Task: estimate the DFT (PBEsol) result for the band of the bend of OH bonded to Hf and Si (one mode per cell) at the reacting site after the step Hf-O-H* + HfCl4 → Hf-O-HfCl3* + HCl (earlier: HfCl4 binds at O-H and loses Cl as HCl, then H2O replaces the grafted group's Cl with OH, releasing HCl (three times)) on OH-terminated α-cristobalite SiO2(101) with 4.9 single Si-OH groups per nm² (1.6 nm² surface cell) (remark: such values missed their lab check in r2SCAN+rVV10; the product may have lower forms).
Answer: harmonic frequency 1057 cm^-1